MnFe₁₅ in No. 221 by LAK => magnetic moment 2.75 μB per atom
U2Co3Si in P63/mmc by PBEsol+SOC => magnetic moment 0.05 μB per atom